Calculated properties

Q: What does optB88-vdW//rev-vdW-DF2 give for the reaction Ru(dmpd)* + O* → Ru* + CH3C(CH2)CHC(CH3)CH2O* on Ru(10-11) (dmpd: 2,4-dimethylpentadienyl) (remark: this method puts whole depositions too far uphill)?
A: The ΔE of reaction with adsorbates at infinite separation is 1.15 eV.